Compound & Space group & Theory & Result \\
\hline
BaPd$_4$B & No. 191 & DFT-r2SCAN & position of the reflectivity dip 610 nm; minimum reflectance of the dip 45 % \\
NaNp$_2$F$_9$ & No. 62 & DFT-r2SCAN & modulus of rigidity 34.2 GPa; Young's modulus 89.6 GPa; Poisson coefficient 0.31; crystallographic density D$_x$ 6.67 g/cc; bulk modulus of elasticity 75.8 GPa; elastic anisotropy (universal index) 1.9 \\
GaTaCl$_6$ & No. 148 & r²SCAN+rVV10 & average volume per atom 26.4 Å³/atom \\
Ba(O$_2$)F$_3$ & No. 2 & r²SCAN+rVV10 & bulk modulus K 18 GPa \\